Calculated properties

* layered hexagonal (held flat) Al0.67Sc0.33N with Zn on 2.08% of the cation sites and Ti on 2.08% of the cation sites, stress-free, one quasi-random Al30Sc16TiZnN48 cell: r2SCAN+rVV10 cell volume divided by the number of cation sites 21.92 Å3, c/a lattice parameter ratio 1.250
* orthorhombic (oIII, Pca2_1) HfO2 with 3.12% of its oxygen sites left vacant without charge compensation, (001) film at +2% biaxial strain, Hf32O62 cell, lowest unconstrained path found for polarization reversal in 32 formula units: r2SCAN+rVV10 (remark: the saddle is unconfirmed) V/N_cation at the transition state 34.22 Å3, computed energy gap (at the transition state) 1.6 eV
* polar orthorhombic ZrO2 (space group Pca2_1) with 6.25% of the cations replaced by La and 6.25% by Nb, (001) film, εxx = εyy = +2%, single SQS cell (Zr28La2Nb2O64), lowest unconstrained switching pathway found, 32 f.u. switched: r2SCAN+rVV10 V/N_cation at the transition state 35.79 Å3, computed energy gap (at the transition state) 3.8 eV
* Hf0.5Zr0.5O2:Ca (Pca2₁, 6.25% cation-site substitution, 3.12% of O sites vacant for charge balance), (111) film, εxx = εyy = +2%, single SQS cell (Hf15Zr15Ca2O62), lowest unconstrained switching pathway found, 32 f.u. switched: r2SCAN+rVV10 V/N_cation at the transition state 34.32 Å3, computed energy gap (at the transition state) 4.0 eV
* ZrO2:Ga (Pca2₁, 6.25% cation-site substitution, 1.56% of O sites vacant for charge balance), coherent with the (001) plane of the polar phase at -3% biaxial strain, in its own most stable orientation, one SQS supercell (Zr30Ga2O63): r2SCAN+rVV10 cell volume divided by the number of cation sites 33.25 Å3, in-plane film stress, averaged over the two in-plane directions (tensile > 0) -4.8 GPa
* wurtzite AlN with Sr on 12.5% of the cation sites and Ge on 12.5% of the cation sites, stress-free, one quasi-random Al36Sr6Ge6N48 cell, lowest unconstrained path found for polarization reversal in 48 formula units: r2SCAN+rVV10 V/N_cation at the transition state 23.30 Å3, transition-state c/a ratio 1.621, computed energy gap (at the transition state) 1.6 eV
* polar orthorhombic (Pca21) HfO2 with Er on 6.25% of the cation sites and compensating vacancies on 1.56% of the O sites, (001) film at -2% biaxial strain, one quasi-random Hf30Er2O63 cell, uniform polarization reversal through the tetragonal structure: r2SCAN+rVV10 (remark: 4f levels left out) V/N_cation at the transition state 32.52 Å3, computed energy gap (at the transition state) 4.3 eV
* wurtzite Al0.75Sc0.25N with Zr on 6.25% of the cation sites and compensating vacancies on 2.08% of the cation sites, (0001) film at +1% biaxial strain, one quasi-random Al32Sc12Zr3N48 cell, uniform polarization reversal through the layered hexagonal structure: r2SCAN+rVV10 V/N_cation at the transition state 21.12 Å3, transition-state c/a ratio 1.347, computed energy gap (at the transition state) 1.9 eV